Computed values

When intermetallic Al$_{2}$CoCu (space group #123) (+1.6% [110] uniaxial strain) is calculated with DFT-PBEsol (remark: without LO-TO splitting), the ω$_{max}$(Γ) is 368 1/cm. We ran DFT (LDA) on HSeY (space group #187) (-1.2% [11$\bar{2}$0] uniaxial strain) (remark: without LO-TO splitting) and found that its ω$_{max}$(Γ) is 1176 1/cm. We ran SevenNet-0 (machine-learned potential) on GeNiPdSi (space group #6) (remark: without LO-TO splitting) and found that its ω$_{max}$(Γ) is 334 1/cm. We ran EAM (force field) on NiCu3 (space group Pm-3m) (remark: without LO-TO splitting) and found that its ω$_{max}$(Γ) is 289 1/cm.